DFT results

* YSc2In3N6 (space group I4mm): optB88-vdW (remark: doubtful: it includes the strain energy of another functional's geometry) E_f -0.93 eV per atom